DFT results

r2SCAN + T-matrix and Boltzmann transport gives interstitial H in gallium(III) antimonide (charge state +1, free-carrier scattering neglected, defect concentration 1 × 10²⁰ cm⁻³, T = 300 K, RTA) (remark: this method missed its lab check on dopants that give free carriers; the defect's scattering is probably a little low; rough, as an atom is too loosely held to be harmonic) a frequency below which phonons contribute 50% of κL of 1.1 THz and a cutoff phonon mean free path for 50% accumulation of κ_lat of 540 nm.
PBEsol (partly with r2SCAN force constants) + T-matrix and Boltzmann transport predicts that interstitial Cr in germanium (RTA at 300 K, q = +1, S = 5/2, n_def = 1×10²⁰ cm⁻³, without phonon–carrier scattering) (remark: the same calculation in r2SCAN missed its lab check on dopants that give free carriers; leaves out scattering by the defect's spin or reorientation; the host's gap nearly or wholly closes in this functional; rough, as an atom is too loosely held to be harmonic; sensitive to a small gap between the defect's levels) has a frequency below which phonons contribute 50% of κL of 0.90 THz and a cutoff phonon mean free path for 50% accumulation of κ_lat of 620 nm.
r2SCAN+rVV10 gives the band of the B-O stretch of OH bonded to B and Hf (mixed with the Si-O stretch of O bonded to B and Si; one mode per cell) at the reacting site after the step B-O-H* + HfCl4 → B-O-HfCl3* + HCl (earlier: BCl3 binds at O-H and loses Cl as HCl, then H2O replaces the grafted group's Cl with OH, releasing HCl (twice)) on α-cristobalite SiO2(101) with 4.9 single silanols per nm² (1.6 nm² cell) (remark: the product may have lower forms) an average interatomic distance in the bonds that stretch of 1.412 Å, a Cartesian interatomic force constant along the bond of 21.0 eV/Å² and a proportion of the band due to the named motion of 24 %.
rev-vdW-DF2//r2SCAN+rVV10 gives the removal of one surface atom as NbF5(g) on F/Nb(110) with 13.0 F atoms nm⁻² adsorbed on the originally clean surface (periodic surface cell, 0.92 nm² in area) (remark: not checked against measurements; an upper bound) a removal energy at the easiest site found, with any ligands taken from the surface of 7.40 eV.
LC-ωPBE-D3(BJ)/SMD//B3LYP-D4 with no outer waters gives the aqueous conversion of [Ru(C6H5O7)(H2O)3]⁻ (octahedral, singlet, ligand bound by 1 alcohol OH and 2 carboxyl O, protonated at coordinated alcohol O) to [Ru(C6H5O7)(H2O)4]⁻ (octahedral, singlet, ligand bound by 1 alcohol OH and 1 carboxyl O, protonated at coordinated alcohol O) (balanced by liquid water; ligand, in any protonation state: citrate) (remark: not checked against measurements) a standard Gibbs energy change at 25 °C of 33.9 kJ/mol.
r2SCAN ΔSCF on HSE06 geometries predicts that an added O atom (bonded to 3 Ga at 1.90 to 1.92 Å; 1.2 Å into the GaN from the interface at the N face (000-1) of GaN) at an N dangling bond (backed by three Ga) with O in place of the N (charge 0; 1.2 Å into the GaN from the interface at the N face (000-1) of GaN) in a stack of Al₂SiO₅/GaN(0001) stack (remark: atoms' shifts narrowly missed their lab check; one small model of the interface; includes this model's interface dipole) has an EB − ⟨EB⟩ for O 1s (average taken inside the amorphous Al₂SiO₅ without the defect) of -0.49 eV.
B3LYP-D4/C-PCM with 12 explicit outer waters predicts that aqueous [Zr(C3H7NO2)(OH)4(H2O)] (octahedral, singlet, ligand bound by 1 carboxyl O, protonated at amine N; ligand, in any protonation state: β-alaninate) has an average bond distance between Zr and the carboxyl O of the ligand of 2.179 Å, an average zirconium–hydroxide bond distance of 2.063 Å, a ⟨r(Zr–OH2)⟩ of 2.317 Å, a number of H-bonds donated to outer-shell waters of 5 and a number of HOH···solute hydrogen bonds from the outer waters of 7.
r2SCAN on r2SCAN+rVV10 geometries gives the reaction Si-O + HBr → Si-Br + H-O of one molecule with one Si-O bond in non-crystalline Hf₂Si₂O₅N₂ (one typical site, d(Si–O) = 1.68 Å, attacked Si bound to 2 O + 2 N, leaving O to 1 Si + 2 Hf, ∠(attacked–leaving–neighbor) = 92°, 127°) (remark: the same calculation in r2SCAN+rVV10 missed its lab check on reaction energies; a learned potential made the glass; other bonds change too; the search is unsure in glasses with a metal; the molecule falls apart with no barrier; the attacked bond doesn't fully break) a product-state energy with the free molecule plus empty glass as the zero of energy (negative = more stable) of 1.32 eV.
rev-vdW-DF2 gives an ordered monolayer of the thiol C12H26S (R-SH → RS* + ½ H2, R = dodecyl) on bare Co(0001) substrate (4.76 molecules/nm², 1 per cell) (remark: this kind of calculation missed its lab check; such tilts were far too large) a chain tilt θt away from the perpendicular to the surface of 37 degrees.
DFT (r2SCAN) predicts that vacancy-mediated migration of Re in hexagonal vanadium aluminium carbide in P6₃/mmc (Al-site substitutional–vacancy pair, vacancy also on the Al site) has a Re magnetic moment at the saddle point of 0 μB, a transition-state relaxation volume of -1.4 Å³, a nearest rhenium-vanadium distance at the transition state of 2.43 Å and a nearest rhenium-aluminum distance at the transition state of 2.50 Å.
r2SCAN ΔSCF on r2SCAN+rVV10 geometries predicts that an O atom (in HO2; bonded to O, and to Hf of the surface) of reacted H2O2 (split into HO2 (on Hf) and H (on O)) on clean (001)-oriented monoclinic HfO₂ surface (surface concentration Γ = 0.95 nm⁻²) (remark: its lab check passed, but had no case like this; the surface is metastable, as it has a lower form; other products may be lower; less sure, as electrons probably drifted into a level that the hole pulls down) has an EB(O 1s) (adsorbate-free surface E_vac = 0, calibrated to one experimental line) of 537.97 eV, a binding energy offset of the oxygen 1s photoemission peak from the substrate's own peak of 1.92 eV and a screening component of the substrate-referenced oxygen 1s binding-energy shift of 0.58 eV.
DFT (r2SCAN) predicts that an O atom (bonded to 2 In and 2 Zn; 3.73 Å from the defect) at an O vacancy holding two H (charge +2; as one H on metal and a hydroxyl; the missing O was bonded to 2 In and 2 Zn; nearest metals In at 2.1 Å, Zn at 2.1 Å, Zn at 2.4 Å, In at 2.8 Å and Zn at 3.0 Å) in amorphous In-Zn-O with In:Zn = 1:2 (remark: such values missed their lab check; a learned potential made the glass) has a ¹⁷O QCC (C_Q) of 2.52 MHz and a quadrupolar asymmetry of 0.54.
PBE0-D4//rev-vdW-DF2 predicts that the sublimation Zn4(C4H10NO)4(Me)4(s) → Zn4(C4H10NO)4(Me)4(g) (C4H10NO has SMILES CCN([O-])CC) (crystal of discrete molecules packed in P21/c, 4 f.u. in the primitive cell) (remark: the same calculation in rev-vdW-DF2 missed its lab check on differences between like compounds) has a magnitude of the static lattice energy (vibrations neglected) of 135.0 kJ/mol, a heat of sublimation at 298 K (approximated as static energy − 2RT) of 130.1 kJ/mol and a D4 dispersion correction to the static sublimation energy of 154.6 kJ/mol.
r2SCAN+rVV10 predicts that the reaction Sn-O + NH3 → Sn-NH2 + H-O of one molecule with one Sn-O bond in non-crystalline SnO₂ (via the lowest-energy TS located among the bonds studied) (remark: barely checked against measurements; a learned potential made the glass; probably about 0.2 eV too low, to judge by coupled cluster on molecules; the search is unsure in glasses with a metal; the attacked bond doesn't fully break; includes the molecule's move from another atom, where it may react more easily) has an energy barrier relative to the most stable pre-reaction complex at the bond of 0.47 eV.
DFT (r2SCAN) gives a C-on-P substitution adjacent to a missing P atom in indium monophosphide (in the q = +2 charge state) (remark: such values missed their lab check, which had only other elements; one k-point can split like atoms by about 0.3 eV) an In 3d binding energy shift relative to defect-free bulk in the initial-state approximation (single atom 5.0 Å from the defect centre) of 1.11 eV, an initial-state P 2p core-level binding-energy shift relative to the perfect crystal, averaged over 4 atoms 5.4 Å from the defect center of 0.21 eV, an initial-state P 2p core-level binding-energy shift relative to the perfect crystal, averaged over 3 atoms 5.6 Å from the defect center of 0.64 eV, a P 2p binding energy shift relative to defect-free bulk in the initial-state approximation (single atom 6.2 Å from the defect centre) of 0.20 eV and a P 2p binding energy shift relative to defect-free bulk in the initial-state approximation (single atom 6.4 Å from the defect centre) of 0.64 eV.
r2SCAN+rVV10 gives ZrO₂:Sn (6.25 cat%) in the monoclinic P21/c phase (εxx = εyy = -2% referred to the polar phase's (001) plane, this phase's own lowest-energy orientation, one SQS realization, Zr₃₀Sn₂O₆₄) (remark: not checked against measurements) a calculated energy band gap (counting any defect levels) of 4.2 eV.